DFT results

| Compound | Symmetry | Functional | Bulk modulus B [GPa] |
|---|---|---|---|
| Ni2VGe | P63/mmc | r²SCAN | 176 |
| Mn2Ti3N | #155 | r²SCAN | 136 |
| In4C3PH11F12 | Cm | r²SCAN | 43 |
| ScCa2S4 | #65 | r²SCAN | 42 |
| alpha-Na2PtO3 | C2/c | r²SCAN | 110 |
| HgNaAs | #216 | r2SCAN+rVV10 | 46 |
| Co2V2Ti3B12 | #71 | r²SCAN | 283 |
| YNiO3 (yttrium nickelate) | #14 | r2SCAN+U | 191 |